Calculated properties

Formula; Case; Method; Remark; Ruthenium 3d5/2 electron binding energy below the Fermi level after calibration against a single experimental peak [eV]; Binding energy offset of the ruthenium 3d5/2 photoemission peak from the substrate's own peak [eV]
Ru(0001)-p(2×2)-O (θ = 1/4, hcp sites); "surface Ru atom (bonded to O and 9 Ru, and to Si of the adsorbate; 1.2 Å below the adsorbate-free surface's top heavy atom) beside intact adsorbed Si2Cl6, surface concentration Γ = 0.99 nm⁻²"; PBEsol ΔSCF on r²SCAN+rVV10 geometries; "its lab check passed, but had no case like this; at best metastable, as a reacted form is lower"; 279.84; -0.16